Sc$_{4}$CaO$_{6}$ (space group C2/m) (spin-orbit: if heavy) was studied in phonons alone in r2SCAN, at 300 K, where its phonon-limited electrical resistivity at 300 K (r2SCAN, including any spin-orbit correction) equals 37.46 μΩ·cm and its electron mean free path λ at 300 K (r2SCAN, with any SOC correction) equals 4.3 nm.
Within the Boltzmann equation for a metal (on r2SCAN's electron-phonon coupling, with PBEsol's spin-orbit correction), PtSbTe (space group P3m1) (spin-orbit: if heavy) is found to have a phonon-limited electrical resistivity at 300 K (r2SCAN, including any spin-orbit correction) of 21.98 μΩ·cm, an e-ph-limited resistivity at 300 K, minimised over current direction of 18.79 μΩ·cm, an electrical resistivity anisotropy ratio (max/min) of 1.77, an electron mean free path λ at 300 K (r2SCAN, with any SOC correction) of 7.3 nm, a r2SCAN Drude scattering time τ of electrons at 300 K, including any SOC correction of 7.4 fs and an electrical resistivity of a square nanowire 8 nm wide at 300 K (r2SCAN, with any SOC correction) of 33.9 μΩ·cm.
ZrGeSb (space group P4/nmm) (spin-orbit: if heavy) was studied in the Boltzmann equation for a metal (on r2SCAN's electron-phonon coupling, with PBEsol's spin-orbit correction), where its phonon-limited electrical resistivity at 300 K (r2SCAN, including any spin-orbit correction) equals 24.60 μΩ·cm, its e-ph-limited resistivity at 300 K, minimised over current direction equals 18.30 μΩ·cm, its electrical resistivity anisotropy ratio (max/min) equals 4.31, its electron mean free path λ at 300 K (r2SCAN, with any SOC correction) equals 8.5 nm, its r2SCAN Drude scattering time τ of electrons at 300 K, including any SOC correction equals 10.6 fs and its electrical resistivity of a square nanowire 8 nm wide at 300 K (r2SCAN, with any SOC correction) equals 39.2 μΩ·cm.
Au$_{3}$Pd$_{2}$Y$_{3}$ (space group P4/mmm) (spin-orbit: if heavy) was studied in the Boltzmann equation for a metal (on r2SCAN's electron-phonon coupling, with PBEsol's spin-orbit correction), where its phonon-limited electrical resistivity at 300 K (r2SCAN, including any spin-orbit correction) equals 19.57 μΩ·cm, its r2SCAN electron-phonon resistivity at 300 K in the lowest-resistivity direction, including any SOC correction equals 17.37 μΩ·cm, its maximum-to-minimum directional resistivity ratio from r2SCAN with any spin-orbit coupling correction equals 1.51, its electron mean free path λ at 300 K (r2SCAN, with any SOC correction) equals 9.9 nm, its Drude relaxation time at 300 K equals 15.8 fs and its electrical resistivity of a square nanowire 8 nm wide at 300 K (r2SCAN, with any SOC correction) equals 28.5 μΩ·cm.
Be$_{2}$Pt$_{3}$Li (space group P4/mmm) (spin-orbit: if heavy) was studied in the Boltzmann equation for a metal (on r2SCAN's electron-phonon coupling, with PBEsol's spin-orbit correction), where its phonon-limited electrical resistivity at 300 K (r2SCAN, including any spin-orbit correction) equals 3.37 μΩ·cm, its e-ph-limited resistivity at 300 K, minimised over current direction equals 3.13 μΩ·cm, its electrical resistivity anisotropy ratio (max/min) equals 1.27, its electron mean free path λ at 300 K (r2SCAN, with any SOC correction) equals 52.1 nm, its r2SCAN Drude scattering time τ of electrons at 300 K, including any SOC correction equals 39.1 fs and its electrical resistivity of a square nanowire 8 nm wide at 300 K (r2SCAN, with any SOC correction) equals 21.1 μΩ·cm.